Calculated properties

low-density amorphous InGaZnO4 (5.53 g/cm³), O atom (bonded to 1 In and 2 Ga; 2.21 Å from the defect) at interstitial H (charge +1; as a hydroxyl; nearest metals Ga at 2.3 Å, Zn at 2.6 Å, Zn at 2.7 Å, Ga at 2.9 Å and In at 3.1 Å); r2SCAN (remark: such values missed their lab check; a learned potential made the glass); ¹⁷O quadrupole coupling constant (C_Q) 4.89 MHz; asymmetry parameter η of the electric field gradient tensor 0.67